First-principles data

r2SCAN+rVV10 predicts that an isolated Co adatom on Cu(111) (remark: this method missed its lab check on metal adatoms) has an adsorption energy from the free atom (negative if bound) of -3.142 eV.
r²SCAN gives F at the Σ3 (111)[1-10] symmetric tilt grain boundary of bcc Mo (0.69 nm² per solute atom) (remark: not checked against measurements) a free-surface segregation energy from a substitutional site in bulk Mo (negative if bound) (solute left where the cleavage finds it) of -5.45 eV.
r2SCAN on r2SCAN+rVV10 geometries gives a surface O atom (bonded to H and Al, and to Si of the adsorbate; 0.1 Å below the adsorbate-free surface's top heavy atom) beside intact adsorbed SiH3Cl on amorphous Al2O3 with 7.2 OH per nm² (coverage 0.90 per nm²) (remark: one small patch, and a learned potential made the glass; the surface is metastable, as it has a lower form; a bond of the surface opens) a Bader charge of O (ground state) of -1.48 e and a Bader charge of O (with the core hole, counting its charge) of -0.88 e.
r²SCAN gives an O atom (neighbours Ga at 1.82 Å (which has 4 O), Zn at 1.90 Å (5 O), Zn at 2.03 Å (4 O), Zn at 2.22 Å (5 O)) in In-Ga-Zn oxide (amorphous, 1:1:2 metal atomic ratio) (quenched sample no. 4, free of defects) (remark: not checked against measurements; a learned potential made the glass) an initial-state O 1s binding-energy shift (relative to its element's mean in the defect-free film) of -0.54 eV.
r2SCAN+rVV10//rev-vdW-DF2 gives the reaction Ni(tmeda)* → Ni* + tmeda* on Ni(111) (tmeda: tetramethylethylenediamine) (remark: this method puts whole depositions too far uphill) a reaction energy (each species adsorbed separately) of 0.90 eV.
ωB97M-V//ωB97X-D3(BJ) predicts that gaseous NMe2 (name: dimethylaminyl radical) has a change in the anion's energy on relaxing from the neutral's geometry of -0.12 eV.
rev-vdW-DF2 gives Ti(HI)(NH) adsorbed on the N/Ti-terminated TiN(100) surface a shortest bond from adsorbate Ti to surface N of 1.94 Å, a shortest bond from adsorbate Ti to surface Ti of 2.83 Å, a shortest bond from adsorbate N to surface Ti of 2.05 Å, a Ti-I bond length within the adsorbate of 2.70 Å, a I-H bond length within the adsorbate of 1.81 Å and a Ti-N bond length within the adsorbate of 1.81 Å.
ωB97M-V/SMD//B3LYP-D4 gives the fifth transition state in the aqueous cleavage of the Ta-O bond of TaO(OH)2-OTaO(OH)2 (a cluster model of Ta2O5) by H2O2 (keeping its O-O bond) (3 further explicit waters, etchant at 1 mol/L, a path on which the metal first binds the new group; at this point: Ta-O breaks) a Ta-O Wiberg bond order (bond to the leaving group) of 0.08, an intrinsic atomic orbital charge on the central Ta of 2.02 e and an intrinsic atomic orbital charge on the leaving O of -0.80 e.
r2SCAN-D4//ωB97X-D3(BJ) gives the dissociative attachment process e + LuOF → O⁻ + LuF in the gas phase (remark: not checked against measurements) a thermochemical threshold energy at 0 K of 4.17 eV.
ωB97X-D3(BJ) gives the gas-phase reaction HN(CH3)2 + cyclo[NHSiH2NHSiH2] → CH3N(CH3)SiH2NHSiH2NH2 (second reactant: a molecular model of a silazane ring of two Si; surface modeled: silicon nitride) (remark: a structure keeps a stray imaginary mode) a Si-N distance (reacting bond in the second reactant) of 1.73 Å, a Si-N Mayer bond order (reacting bond in the second reactant) of 1.05 and a Hirshfeld charge on the Si at the reaction site in the second reactant of 0.42 e.
ωB97M-V/SMD//B3LYP-D4 predicts that the first transition state in the aqueous cleavage of the Si-H bond of Si-H at a corner of a ten-atom cage cut from silicon and capped with H, as on a (111) face (a cluster model of silicon) by OH⁻ (3 further explicit waters, etchant at 1 mol/L, associative path; at this point: Si-O forms) has a Si-H Wiberg bond order (bond to the leaving group) of 0.94, an intrinsic atomic orbital charge on the central Si of 0.16 e, an intrinsic atomic orbital charge on the leaving H of -0.10 e and a Si-O Wiberg bond order (forming bond) of 0.11.
PBE0-D3(BJ) on r2SCAN+rVV10 geometries predicts that one CO molecule in amorphous hydrogenated silicon carbide (a-SiC:H) containing 42 at.% hydrogen (Si40C44H60 model) (at one supercell's bottleneck, with a closest O–H contact of 2.02 Å and its centre 1.62 Å from the nearest atom of the empty host) (remark: not checked against measurements; the glass is a bond-switching model; for the intact gas, which may also react with the glass) has a barrier to permeation (highest point of the easiest path through the glass, relative to the free gas) of 0.88 eV and a barrier to diffusion (highest point of the easiest path through the glass, relative to the lowest site) of 0.98 eV.
DD-PBE0 on HSE06 geometries predicts that a vacancy–C defect pair (V_O–C_N) in orthorhombic Si2N2O (Cmc21, no. 36) (charge +2, spin 1/2, about C1 symmetry, nucleus: C with 3 Si at 1.80 to 1.81 Å, part of the defect and with the most spin) has an isotropic ¹³C hyperfine coupling a of 62.3 MHz, an axial ¹³C hyperfine coupling b (A∥ = a + 2b) of 67.4 MHz and a net spin on the atom (in its Voronoi cell) of 0.808 electrons.
transition-state theory on optB88-vdW//r2SCAN+rVV10 gives MoO2Cl2 adsorbed on a full inhibitor layer of acetic acid (bound by AcOH → C2H3O2* + H*; 3.2 per nm²) on bare C54 TiSi2(001) surface (slab cell with a surface area of 1.57 nm²) (remark: not checked against measurements; the slab has a lower form; with estimated vibrations) a Arrhenius activation energy of molecular desorption (400 °C) of 1.77 eV, a log10 of the rate constant of molecular desorption in s⁻¹ (250 °C) of 2.2, a log10 of the rate constant of molecular desorption in s⁻¹ (400 °C) of 6.0 and a log10 of the rate constant of molecular desorption in s⁻¹ (550 °C) of 8.4.
ωB97M-V//ωB97X-D3(BJ) gives the gas-phase ion-pair formation e⁻ + HfI → Hf⁺ + I⁻ + e⁻ (remark: not checked against measurements; spin-contaminated; an atom's spin-orbit lowering may be too small) a thermochemical threshold energy at 0 K of 6.87 eV.
ωB97X-D3(BJ) gives gaseous C2F5I⁺ (doublet, cation of: pentafluoroiodoethane) a highest Hirshfeld spin population on one F atom of 0.01, a Hirshfeld spin population on each C atom of 0.00 and a Hirshfeld spin population on the I atom of 0.98.
rev-vdW-DF2 predicts that the band of the antisymmetric C-H stretch of CH3 bonded to C (the lower in wavenumber of 2 such; 2 modes per cell) at the reacting site after the step O-H* + Hf(MeCp)2Me(OMe) → O-Hf(MeCp)2(OMe)* + CH4 on α-cristobalite SiO2(101) with a single-silanol density of 4.9 nm⁻² (A_cell = 1.6 nm²) (remark: such values missed their lab check in r2SCAN+rVV10; the product may have lower forms) has a harmonic wavenumber (intensity-weighted mean) of 2998 cm-1.
B3LYP-D4/C-PCM predicts that the first transition state in the aqueous cleavage of the Si-O bond of Si(CH3)2(OH)-OSiH3 (a cluster model of a low-k organosilicate) by F⁻ (3 further explicit waters, etchant at 1 mol/L, associative path; at this point: Si-F forms) has a Si-O distance (bond to the leaving group) of 1.724 Å, a magnitude of the imaginary frequency of 140 cm-1, a Si-F distance (forming bond) of 2.191 Å and an angle between the forming bond and the bond to the leaving group of 171 degrees.
rev-vdW-DF2 predicts that AlClI3 adsorbed on the Al/Sc-terminated Al3Sc(111) surface (remark: some starts fell apart, so it may be short-lived) has a net Bader charge on the adsorbate of -0.72 e, a work function change on adsorption (one adsorbate per 1.16 nm²) of 0.55 eV and a highest harmonic wavenumber of the adsorbate of 510 cm-1.
r2SCAN with HSE06 band edges + a polaron self-interaction correction predicts that a Na-for-B substitution in cubic BN (F-43m, no. 216) (remark: the host's gap may be too narrow) has a transition level above valence band (-1/-2) of 2.85 eV and a transition level below conduction band (-1/-2) of 2.94 eV.
r²SCAN gives an O atom (bonded to 2 In and 1 Zn; to 2 In and 2 Zn without the defect; 1.77 Å from the defect) at interstitial H (charge -1; as a hydroxyl; nearest metals Zn at 2.6 Å, In at 2.8 Å, In at 2.9 Å, In at 3.1 Å and In at 3.1 Å) in In-Ga-Zn oxide (amorphous, 5:1:3 metal atomic ratio) (remark: such values missed their lab check; a learned potential made the glass; metals trap two of the electrons, and in HSE06 such forms are almost never as stable as charge +1; includes a lasting rearrangement of the glass) a quadrupole coupling C_Q of ¹⁷O of 3.52 MHz and a field-gradient asymmetry η of 0.42.
HSE06 on r2SCAN geometries gives an O atom (bonded to 3 Ga at 1.84 to 1.96 Å) in In-Ga-Zn oxide (amorphous, 2:2:1 metal atomic ratio) (quenched sample no. 1, free of defects) (remark: such values missed their lab check; a learned potential made the glass) a quadrupole coupling C_Q of ¹⁷O of 5.41 MHz.
HISS gives Cl_O in a-InGaZnO4 (cooling rate 3 K/ps) (on a threefold O site with Ga neighbors at 1.89, 1.89 and 1.92 Å in the pristine host, Fermi energy at the conduction band edge, with respect to ½Cl2 and ½O2) (remark: a learned potential made the glass; not checked against measurements; one site in one model; includes a lasting rearrangement of the glass) a formation energy (charge +1) of 2.06 eV and a formation energy (charge -1) of 3.02 eV.
HSE06 (partly with r2SCAN force constants) + T-matrix and Boltzmann transport gives a Mn-for-Ga substitution in hexagonal GaN (charge state 0, 4 unpaired spins, defect concentration 1e20 cm⁻³, at 300 K in the relaxation time approximation) (remark: the same calculation in r2SCAN missed its lab check; leaves out scattering by the defect's spin or reorientation; from a small supercell, whose images affect the defect strongly) a phonon frequency (below which 50% of the heat is carried) of 3.0 THz and a phonon mean free path (below which 50% of the heat is carried) of 120 nm.